DFT results

formula  symmetry  system  theory  remark  substitution energy E_sub [eV]
CuPt-ordered In0.5Ga0.5As  R3m  substitutional C on the As site (next to 1 Ga and 3 In), sublattice concentration 1/14  MACE-MPA-0 (machine-learned potential)  -  2.30
Cd3S2Se  P3m1  substitutional Al on the Cd site (site 5 of 6), sublattice concentration 1/18  SevenNet-l3i5+D3(BJ) (machine-learned potential)  -  -0.88
In3As2Sb  P3m1  substitutional Sn on the Sb site, sublattice concentration 1/4  DFT-PBEsol  -  0.57
Ga3InSe2S2  P3m1  substitutional Pb on the In site, sublattice concentration 1/4  PET-OMat-S+D3(BJ) (machine-learned potential)  -  1.29
Ti4CN3  P4/mmm  substitutional S on the N site (site 2 of 2), sublattice concentration 1/12  optB88-vdW  doubtful: it includes the strain energy of another functional's geometry  2.52
ordered Ge0.75Si0.25O2  Cmmm  substitutional N on the O site (site 3 of 3), sublattice concentration 1/16  DFT-PBE  -  4.20
ordered In0.5Ga0.5Se  P3m1  substitutional Fe on the Ga site (site 1 of 2), sublattice concentration 1/8  PET-OMat-S+D3(BJ) (machine-learned potential)  -  1.65
ordered Si0.5Ge2.5N4  Pm  substitutional S on the N site (site 1 of 8), sublattice concentration 1/16  DFT (LDA)  doubtful: it includes the strain energy of another functional's geometry  3.43